Computed values

amorphous InGaZnO<sub>4</sub> (a-InGaZnO<sub>4</sub>), O atom (neighbours Ga at 1.84 Å (which has 4 O), In at 2.12 Å (5 O), In at 2.16 Å (5 O); 3.27 Å from the defect) at an O vacancy holding one H (charge -1; as H on metal; the missing O was bonded to 3 In and 1 Ga; nearest metals Ga at 1.5 Å, Zn at 1.9 Å, Ga at 2.2 Å, Zn at 3.2 Å and Ga at 3.3 Å) by HSE06 ΔSCF on r2SCAN geometries (remark: not checked against measurements; a learned potential made the glass; metals trap two of the electrons, and in HSE06 such forms are almost never as stable as charge +1; without the cell's charged background, about 0.2 eV higher per unit of positive charge) -> core-level O 1s binding-energy shift (relative to its element's mean in the defect-free film) -0.06 eV
alpha-quartz SiO2 [P3221], Mg on Si's site next to N on O's site, charge +2, spin 1/2, about C1 symmetry, nucleus: Mg with 4 O at 1.82 to 2.14 Å, part of the defect, 2.88 Å from the atom with the most spin by r2SCAN on HSE06 geometries (remark: the isotropic part lacks core polarization) -> isotropic ²⁵Mg hyperfine coupling a -2.88 MHz, axial ²⁵Mg hyperfine coupling b (A∥ = a + 2b) -0.33 MHz